rev-vdW-DF2 predicts that the reaction Rh(CH3)(CO)2* → Rh(CO)2* + CH3* on Rh(211) has a Rh-C distance in the transition state (breaking bond) of 2.68 Å, a magnitude of the transition state's imaginary frequency (rigid slab) of 120 cm-1, a net Bader charge on the adsorbate in the transition state of -0.40 e and a zero-point correction to the forward barrier of -0.03 eV.